Computed values

According to r²SCAN+rVV10, Rb2ZrCl4F2 (C2/m) has a mean Bader charge (Rb) of 0.89 e, a mean Bader charge (Zr) of 2.62 e, a mean Bader charge (Cl) of -0.72 e and a mean Bader charge (F) of -0.76 e.